Calculated properties

When SiO2 with the CAN topology and 3 –CF2– linkages is calculated with the DFT code (rVV10), the static relative permittivity is 3.51, the H2O binding strength is 33.0 kJ mol⁻¹ and the density (calc.) is 1.95 g/cc.